amorphous SiO2 with 4.1 OH per nm², band of the O-H stretch of hydrogen-bonded OH bonded to Si (the lower in wavenumber of 2 such; one mode per cell) at the reacting site before the step O-H* + Hf(NEtMe)4 → O-Hf(NEtMe)3* + HNEtMe, 1.5 nm² cell by r2SCAN+rVV10 (remark: such values missed their lab check in r2SCAN+rVV10; one small patch, and a learned potential made the glass) -> band position (harmonic approximation) 3443 cm^-1, harmonic frequency with H replaced by D 2510 cm^-1
Si (elemental silicon), complex of a C substitutional and interstitial N, charge -1, Cs symmetry, local vibrational mode: the 4th highest of 5 by r²SCAN -> harmonic wavenumber ν̃ 619 cm^-1, harmonic frequency with ¹³C substituted for ¹²C at the defect C atom 600 cm^-1, harmonic frequency with one ²⁸Si atom 1.63 Å from the defect's N replaced by ³⁰Si 616 cm^-1